Calculated properties

[DFT-PBE] Pb5S2Se3 [C2/m], neutral point defect V_Se (site 2 of 2), 30-atom host supercell, chemical potentials taken from the elemental phases (remark: doubtful: it includes the strain energy of another functional's geometry): defect formation enthalpy ΔHf = 1.82 eV
[DFT-PBE] Nb3W [Fm-3m], (110) facet, 6.9 Å thick film: E_vac − EF = 4.61 eV
[DFT-PBEsol] VCr2SeSTe4, neutral point defect Te_Cr (6-fold site) in a sheet, 27-atom host supercell, chemical potentials taken from the elemental phases (remark: not the ground state; doubtful): defect formation enthalpy ΔHf = 1.39 eV
[DFT-PBEsol] half-Heusler HfNiSi, (110) facet, 4.0 Å thick film: conduction band minimum below the vacuum level = 3.74 eV